Computed values

| formula | space group | system | method | remark | ΔE_sub [eV] |
|---|---|---|---|---|---|
| rhombohedral RbAu3Si | R3, no. 146 | As substitutional on Si, 1 out of 7 | HSE06 | - | 0.1 |
| In2Al3PAs4 | I-4m2 | Ge substituting for As (site 1 of 2), 1 in 12 | PBEsol | - | 1.5 |
| L10 VIr | P4/mmm, no. 123 | Ge substitutional on Ir, 1 out of 16 | r²SCAN | - | 0.3 |
| cubic Ba2SnTiO6 | Fm-3m, no. 225 | Ga substitutional on Ti, 1 out of 4 | optB88-vdW | doubtful: it includes the strain energy of another functional's geometry | 6.1 |
| trigonal TaNb2N3 | P-3m1, no. 164 | Bi substitutional on Nb (site 1 of 2), 1 out of 16 | optB88-vdW | doubtful: it includes the strain energy of another functional's geometry | 7.0 |
| AuCuZn2 | Pmmn | Co substituting for Cu, 1 in 8 | PBEsol | - | 0.4 |
| c-BN | - | Hg substitutional on B, 1 out of 27 | PBEsol | - | 14.4 |
| tetragonal PdSi3P4 | I-42m, no. 121 | Ga substitutional on Si (site 1 of 2), 1 out of 12 | TM | - | -0.1 |